| formula | space group | case | functional | remark | result | experiment |
|---|---|---|---|---|---|---|
| C10H22 | P-1 | at 1.5 GPa | non-SCC DFTB+LJ (tight binding) | doubtful | orientationally averaged effective hole mass (harmonic average) 7.976 mₑ | - |
| PbBaGe2O6 | Fm-3m, no. 225 | - | MN15-L | doubtful | orientationally averaged effective hole mass (harmonic average) 0.965 mₑ | - |
| C8H6S2 | P21/c, no. 14 | -1.5% [001] uniaxial strain | HLE17 | - | orientationally averaged effective hole mass (harmonic average) 7.821 mₑ | - |
| C5H5ClIAs | P21/m | - | r2SCAN+D3(BJ) | doubtful | orientationally averaged effective hole mass (harmonic average) 3.006 mₑ | - |
| anatase TiO2 | I41/amd, no. 141 | sheared by +1.5% between the [001] and [110] axes | HSE06 | doubtful | orientationally averaged effective hole mass (harmonic average) 1.414 mₑ | unstrained TiO2 (anatase, I41/amd): hole mass 0.8 m_e (298 K) |
| C10H2F4O2S | P-1, no. 2 | - | HSE06+D3 | doubtful | orientationally averaged effective hole mass (harmonic average) 6.677 mₑ | - |
| Ga2CS | I-42d | - | r²SCAN | - | orientationally averaged effective hole mass (harmonic average) 0.341 mₑ; Voigt–Reuss–Hill shear modulus 70.88 GPa; VRH-averaged elastic modulus E 176.3 GPa; single-crystal elastic constant C11 179.9 GPa; single-crystal elastic constant C12 77.63 GPa | - |
| In3Sc4N7 | I4/mmm, no. 139 | at 6 GPa | mBEEF | - | orientationally averaged effective hole mass (harmonic average) 0.496 mₑ; median optical excitation energy 5.723 eV | - |
| AlInAg2SSe3 | P1, no. 1 | - | optB86b-vdW+U | - | orientationally averaged effective hole mass (harmonic average) 0.310 mₑ | - |
| BeAg2SnSe4 | I-4 | - | r²SCAN | - | orientationally averaged effective hole mass (harmonic average) 0.342 mₑ | - |
| YbFCl | P4/nmm, no. 129 | at 6 GPa | TASK | 4f levels left out | orientationally averaged effective hole mass (harmonic average) 1.346 mₑ; median optical excitation energy 13.12 eV | - |
| ZnMnAgAsTe4 | I-4, no. 82 | - | r²SCAN | - | orientationally averaged effective hole mass (harmonic average) 0.629 mₑ; largest single-site spin moment (m_max) 4.336 μB | - |